DFT results

Sr$_4$Bi$_2$N (I4/mmm, tetragonal) was studied in r2SCAN+rVV10, where its states at Fermi level with spin-orbit coupling equals 0.54 per eV per atom.
Within HSE06, Sr$_3$Co$_3$O$_8$ (Cm, monoclinic) is found to have a sizes of the largest moments within atomic spheres (Co) of 2.92 μB and a sizes of the largest moments within atomic spheres (O) of 0.20 μB.
LuMoO$_4$Cl (P$\bar{1}$, triclinic) was studied in r²SCAN, where its mean Bader charge (Lu) equals 2.28 e, its mean Bader charge (Mo) equals 2.78 e, its mean Bader charge (O) equals -1.08 e and its mean Bader charge (Cl) equals -0.74 e.
RbEuBi (P4/nmm, tetragonal) was studied in HSE06, where its calculated least direct gap equals 1.27 eV.